Formula; System; Method; Zero-point vibrational energy [eV]
gaseous Co(CO)(NO)(thf)⁻; doublet, in loosely held pieces, anion of: carbonyl(nitrosyl)(tetrahydrofuran)cobalt; ωB97X-D3(BJ); 3.607
gaseous LaH(OEt)2; name: diethoxohydridolanthanum; ωB97X-D3(BJ); 3.912
gaseous Cu(OH)(iPr-amd); name: (N,N'-diisopropylacetamidinato)(hydroxo)copper; ωB97X-D3(BJ); 7.035
gaseous VHEt3; name: triethylhydridovanadium; ωB97X-D3(BJ); 5.377
gaseous Se(NHMe)(NEtMe); name: (ethylmethylamido)(methylamido)selenium; ωB97X-D3(BJ); 4.530